Computed values

B3LYP-D4/C-PCM run on second intermediate of Ta-O bond breaking in the aqueous etching of Ta2O5 by H3PO4 (modeled with the TaO(OH)2-OTaO(OH)2 cluster), 2 further explicit waters, etchant at 1 mol/L, a path on which the metal first binds the new group; at this point: with the bond whole and a new group other than water on the metal finished: Ta–O(leaving group) distance = 1.981 Å
PBEsol ΔSCF on r2SCAN+rVV10 geometries run on hydroxylated m-HfO2(-111) slab with 2.3 singly coordinated and 2.3 bridge-bonded OH groups per nm² of surface, N atom (in C4H13N2OSn; bonded to 2 C and Sn, and to Hf of the surface) of the adsorbed product of the step O-Sn(NMe2)3* + H2O → O-Sn(NMe2)2(OH)* + HNMe2 (earlier: Sn(NMe2)4 binds at O-H and loses NMe2 as HNMe2), 0.76 nm⁻² coverage (remark: not checked against measurements; the product may have lower forms) finished: ΔBE(N 1s) relative to N bound to 2 C and Sn in TDMASn vapor = 0.06 eV
RPBE//rev-vdW-DF2 run on CH3CHC* → CH2CHC* + H* step on the (001) face of Al/Cu-terminated η2-CuAl, indexed with b < c < a (remark: the barrier may be too low, as DFT didn't follow the whole path) finished: Ea from the adsorbed reactant = 1.38 eV
r2SCAN-D4/SMD//B3LYP-D4 run on aqueous Al(NH2)2(NH3)-NHAl(NH2)2(NH3) + HF + H3O⁺ reaction (Al–N cleavage, AlN cluster model), 3 more waters included explicitly, 1 mol dm⁻³ etchant with its components already associated, metal first takes up the new ligand (remark: this method missed its lab check; the change with temperature is unreliable; the metal has fewer neighbors than in many solids, so may react far more easily than its film; the metal may hold too few waters; ωB97M-V's barriers on metals are below measured ones; forms with a further bridge, which can be much lower, were left out) finished: decadic logarithm of the Eyring–Polanyi rate per bond in s⁻¹ at 80 °C with the pre-formed etchant complex at 1 mol dm⁻³ = 2.4
DFT (r2SCAN) run on an O vacancy near the interface of amorphous ZrO2 on amorphous Al2O3, 0.1 Å into the amorphous Al2O3 from interface 1, at a site bonded to 2 Al + 1 Zr, Fermi level at the VBM of amorphous ZrO2, against O2 molecules (remark: one site in one model; includes a wider rearrangement of the stack; not converged with the cell's size; a lower structure may be missing; not checked against measurements) finished: defect formation energy E_f for q = +2 = 0.06 eV
rev-vdW-DF2 run on bilayer of GaSe-type Ga2SeTe (Te-Ga-Ga-Se from the bottom) on ZrSe2 midway between AbC AccA and AbC BaaB stacking, registry given bottom first, anions in caps, strained to a shared lattice constant a (remark: not checked against measurements; rough, as the gap is nearly or fully closed; sensitive to the choice of valence shells) finished: energy relative to AbC AccA stacking = 26.87 meV per unit cell, spacing of the atomic planes bounding the van der Waals gap = 3.351 Å
binary-encounter-Bethe (BEB) theory on G0W0 levels//ωB97X-D3(BJ) run on gaseous NiBr(NH2), name: amidobromonickel (remark: not checked against measurements) finished: total electron ionization (EI) cross-section maximum = 10.2 Å², electron energy at the peak of the ionisation cross section = 81 eV
DFT (PBEsol) run on clean Ir(111), band of the skeletal bend at N bonded to two C and two Ir (mixed with the rock of CH3 bonded to N; the higher in wavenumber of 2 such; one mode per cell) at the reacting site after the step SiMe3* → SiMe2* + Me* (earlier: SiMe3(NMe2) dissociates at its bond to NMe2), in-plane cell area of 1.0 nm² (remark: such values missed their lab check in r2SCAN+rVV10; the product may have lower forms) finished: ω_harm = 514 cm⁻¹
hybrid DFT (HSE06) run on oxygen vacancy near the Si2N2O/Si(001) interface, distance to interface 1 = 1.9 Å, in a-Si2N2O, Si coordination number 2 (remark: one site in one model; one charge is only metastable; this method missed its lab check) finished: +2/0 trap level above the silicon valence band edge = -0.79 eV, (+2/0) charge transition level below the CBM of Si = 1.91 eV, (+2/0) charge transition level above the VBM of amorphous Si2N2O = 0.78 eV, E_CBM(a-Si2N2O) − ε(+2/0) = 4.23 eV, +1/0 trap level above the silicon valence band edge = -2.06 eV, (+1/0) charge transition level below the CBM of Si = 3.19 eV
hybrid DFT (HSE06) run on ZnO (zinc monoxide), platinum at the zinc position, charge -1, spin 1/2, about Cs symmetry, nucleus: Zn with 4 O at 1.95 to 2.02 Å, 3.73 Å from the atom with the most spin (remark: the isotropic part lacks core polarization) finished: smallest-magnitude principal value of the ⁶⁷Zn hyperfine tensor = 6.79 MHz, ⁶⁷Zn principal hyperfine coupling constant (intermediate in magnitude) = 7.21 MHz, ⁶⁷Zn HFC tensor eigenvalue of greatest magnitude = 9.06 MHz
rev-vdW-DF2 run on a 5-atom Nb cluster on β-Si3N4(10-10) with 4.5 NH2 and 4.5 NH per nm², lowest form found, unreacted with the surface (remark: the same calculation in r2SCAN+rVV10 missed its lab check; may include a change of the surface itself; rests on an intact structure that is metastable against reacting with the surface) finished: dissociation energy for loss of one atom as an isolated adatom = 4.27 eV
LAK on r2SCAN geometries run on amorphous In-Ga-Zn-O (In:Ga:Zn = 1:1:2), In atom (bonded to 6 O; 3.74 Å from the defect) at an O vacancy holding two H (charge +2; as one H on metal and a hydroxyl; the missing O was bonded to 1 In, 1 Ga and 2 Zn; nearest metals Zn at 2.0 Å, Zn at 2.0 Å, In at 2.2 Å, Ga at 2.4 Å and Zn at 3.4 Å) (remark: such values missed their lab check, which had only other elements; a learned potential made the glass) finished: ¹¹⁵In nuclear quadrupole coupling constant (C_Q) = 165 MHz
ωB97M-V/SMD//B3LYP-D4 run on aqueous cleavage of the Si-O bond of Si(OH)2-O in the ring Si(OH)2O(SiH2O)4 (a cluster model of SiO2) by HO2⁻ (keeping its O-O bond), 3 additional explicit water molecules, 1 M etchant, associative mechanism (remark: this method missed its lab check) finished: gas-phase ΔEel part of the activation Gibbs energy at 25 °C = 33.4 kJ mol⁻¹, ΔΔG‡_solv (continuum model, 25 °C) = 17.9 kJ mol⁻¹, contribution of the zero-point energy change to the free energy of activation at 25 °C = -0.5 kJ mol⁻¹, thermal contribution to the activation enthalpy (excluding zero-point energy) at 25 °C = -3.3 kJ mol⁻¹, ΔG‡ − ΔH‡ at 25 °C (entropic term, −TΔS‡) = 7.7 kJ mol⁻¹
DFT (r2SCAN) run on amorphous In-Ga-Zn oxide (In:Ga:Zn = 2:1:3), O atom (neighbours Ga at 1.89 Å (which has 4 O), Zn at 2.07 Å (5 O), Zn at 2.09 Å (4 O), In at 2.20 Å (6 O)), defect-free, quenched sample 5 (remark: not checked against measurements; a learned potential made the glass) finished: O 1s binding energy shift in the initial-state approximation, relative to the O mean in the pristine film = -0.09 eV
optB88-vdW on rev-vdW-DF2 geometries run on bare Mo(110), ordered monolayer of the carboxylic acid C12H22O2 (R-COOH → RCOO* + ½ H2, R = undec-10-enyl), 4.77 molecules per nm², 1 per cell (remark: not checked against measurements; noisy by about 0.05 eV) finished: substrate work function before coating = 4.85 eV
hybrid DFT (HSE06) run on alpha-quartz silicon(IV) oxide (P3_221, No. 154), rhenium at the silicon position, charge +1, spin 1, about C2 symmetry, nucleus: Si with 4 O at 1.60 to 1.66 Å, 3.21 Å from the atom with the most spin, mean of 2 alike (remark: the isotropic part lacks core polarization) finished: ²⁹Si HFC Axx (principal value of smallest magnitude) = -9.40 MHz, ²⁹Si A-tensor principal component of second-largest magnitude = -9.77 MHz, ²⁹Si principal hyperfine coupling constant of largest magnitude = -13.3 MHz
RPBE on rescaled r2SCAN geometries run on TiC (Fm-3m), O trapped at a vacancy of Ti, O next to 5 Ti and 2 C, host C displaced off the lattice sites (remark: not checked against measurements; the lone vacancy reconstructs, with host C displaced off the lattice sites) finished: Eb of interstitial O to the vacancy (no ZPE, Eb > 0 for attraction) = 3.37 eV, energy released when the vacancy captures an interstitial O atom (positive if exothermic, with r²SCAN zero-point correction) = 3.37 eV
rev-vdW-DF2 run on clean β-Mo2N (001) surface, ordered monolayer of the thiol C4H10S (R-SH → RS* + ½ H2, R = butyl), 5.54 molecules/nm², 1 per cell (remark: this kind of calculation missed its lab check; r2SCAN+rVV10's magnetism here may be an artefact) finished: molecular layer thickness, taken as the vertical distance from the uncoated surface's top atom to the layer's top atom, H not counted = 6.5 Å
HSE06 ΔSCF on r2SCAN+rVV10 geometries run on bare (110) surface of rutile TiO2, C atom (in C3H9Si; bonded to 3 H and Si; C-Si 1.88 Å) of reacted SiMe3Cl (split into C3H9Si (on O) and Cl (on Ti)), 0.87 nm⁻² coverage (remark: not checked against measurements; other products may be lower) finished: C 1s core-level shift with respect to C bound to 3 H and Si in gaseous trimethylchlorosilane = -0.56 eV
ωB97X-D3(BJ) run on gas-phase abstraction W((CH3)3CN)2(N(CH3)2)2 + CH3 → W(CH3C(CH2)(CH3)N)((CH3)3CN)(N(CH3)2)2 + CH4 finished: Hirshfeld stockholder charge on the first product's tungsten atom = 0.65 e, length of the newly formed C–H bond in the second product = 1.10 Å, Mayer bond order of the second product's new carbon–hydrogen bond = 1.00, partial atomic charge of carbon in the second product (Hirshfeld method) = -0.17 e
hybrid DFT (HSE06) run on GaP (gallium monophosphide), oxygen at the phosphorus position complexed with cadmium at the gallium position, charge -1, spin 1/2, about C3v symmetry, nucleus: Cd with 1 O at 2.43 Å and 3 P at 2.52 Å, part of the defect, 3.49 Å from the atom with the most spin (remark: this charge is never the stable one; probably depends on the cell's size) finished: net unpaired spin inside the atomic Voronoi polyhedron = 0.059 electrons, s-orbital spin population in the atom's PAW sphere = 0.009 electrons, p-orbital spin population in the atom's PAW sphere = 0.017 electrons, d-projected spin magnetization within the atom's PAW sphere = -0.002 electrons, f-orbital spin population in the atom's PAW sphere = 0.001 electrons
hybrid DFT (HSE06) run on hafnon (hafnium(IV) silicate), vacancy on the oxygen sublattice complexed with fluorine at the oxygen position, charge 0, spin 1/2, about Cs symmetry, nucleus: F with 2 Hf at 2.06 to 2.27 Å and 1 Si at 2.35 Å, part of the defect, 2.35 Å from the atom with the most spin (remark: this charge is never the stable one; in a test radical the isotropic part was over 25% off the all-electron value) finished: ¹⁹F hyperfine A-tensor eigenvalue with the smallest absolute value = 474 MHz, intermediate-magnitude principal value of the ¹⁹F hyperfine tensor = 476 MHz, largest-magnitude principal value of the ¹⁹F hyperfine tensor = 633 MHz, core-electron contribution A1c to the ¹⁹F Fermi contact term = -25.3 MHz
ωB97X-D3(BJ) run on transition state of the gas-phase protolysis B(CH3)3 + CH3C(O)OH → B(CH3)2(OC(CH3)(O)) + CH4, S = 0 pathway finished: modulus of the imaginary frequency ω‡ = 1212 cm⁻¹, Hirshfeld fragment charge (first reactant) = -0.11 e
rev-vdW-DF2 run on the reaction Al(CH3CH(CH2)CH3)2(iPr-amd)* → Al(CH3CH(CH2)CH3)2* + iPr-amd* on Al-terminated Ni2Al3(10-11), iPr-amd: N,N'-diisopropylacetamidinate (remark: this method missed its lab check; the barrier may be far too high, as the path may not begin at the reactant's lowest pose) finished: Ea from the adsorbed reactant = 0.59 eV, Ea,app (from the gas-phase reactant) = -1.04 eV